Computed values

Compound & Space group & Theory & Remark & Mixing energy relative to Ga$_2$GeTe and Ga$_2$SiTe in the I$\bar{4}$2d structure [meV atom⁻¹] \\
\hline
Ga4 Ge1 Si1 Te2 & I$\bar{4}$ & DFT (LDA) & doubtful: it includes the strain energy of another functional's geometry & 0.399 \\